DFT (PBEsol) predicts that AuNaRb2H6 [I4/mmm] has a G_Hill of 10.35 GPa, a Young's modulus E in the Hill approximation of 24.98 GPa, an elastic tensor component C11 of 32.49 GPa, an elastic tensor component C12 of 11.50 GPa and an elastic tensor component C13 of 6.76 GPa. DFT (PBEsol) gives MgNa2GeS4 [I-42m] a K_0 of 35 GPa. DFT (PBEsol) predicts that FeIn2 [Fddd] (remark: not the ground state) has a density of 8.713 g/cm3, a mean distance to the closest neighbouring atom of 2.732 Å, an a-axis lattice constant of 5.304 Å, a b lattice parameter of 8.877 Å, a lattice constant c of 9.245 Å and a Fe-site bond length averaged over the 10 nearest neighbours of 2.899 Å. DFT (PBEsol) predicts that SnAl4GeTe2 [I-4] (under uniaxial strain of -1.2% in the [110] direction) has a hole conductivity effective mass (directional harmonic mean) of 0.184 m₀, an energy difference ΔE with respect to the unstrained lattice of 0.957 meV/atom and a uniaxial normal stress (compression negative) of -0.877 GPa. r2SCAN meta-GGA predicts that InRuO4 [P21/c] (+3% biaxial strain parallel to (001)) has a net magnetic moment μ of 0.49 μ_B/atom. TM gives Tl2PdIr2FeTi2 [P-4m2] (fixed Ti2FeIr2PdAl2 cell) a net magnetic moment μ of 0.09 μ_B/atom. TM predicts that ScICl [C2/m] has a mean density of states in a window of roughly ±0.4 eV centred on E_F of 0.745 states/eV per atom. HSE06 hybrid DFT gives BiGd4SbO4 [P4/mmm] an atomic volume of 20.6 Å3/atom.